Calculated properties

Task: estimate the r²SCAN result for the (100) surface of WMoO6 (P-43m).
Answer: E_vac − E_VBM 7.76 eV

Q: What does r²SCAN give for the (110) face of LaLi3N2 (#26)?
A: The E_vac − E_VBM is 2.02 eV.

Task: estimate the r²SCAN result for the (0001) surface of Al4GeSe2 (R-3m).
Answer: E_vac − E_VBM 4.64 eV

Q: What does r²SCAN give for the (10-1) face of O7PbTi3 (#15)?
A: The E_vac − E_VBM is 6.97 eV.